Simulation summary

derived from HSE06, and from the study of self-trapping (r2SCAN+rVV10, with the carrier's self-interaction removed) run on Cs2GeCl4 (#18) finished: calculated E_g − STH level depth = 1.84 eV
r2SCAN run on LuAu3O6 (C2/m) finished: B_0 = 108 GPa
r2SCAN run on gadolinium protactinium oxide (GdPaO4) (#141) finished: net spin moment = 0.0 μB/atom
r2SCAN run on lithium tantalum nitride (Li7Ta11N16) (#13) finished: B_0 = 221 GPa
r2SCAN+rVV10 run on Sn4Se9 (P-3m1) finished: volume per atom = 26 Å^3/atom
r2SCAN+U run on lead zinc oxide (PbZn2O4) (#65) finished: volume per atom = 12 Å^3/atom
r2SCAN run on tantalum nitride (Ta7N9) (#150) finished: B_0 = 288 GPa
HSE06 run on LaNdO3 (P3m1) finished: heat of formation = -3.5 eV atom⁻¹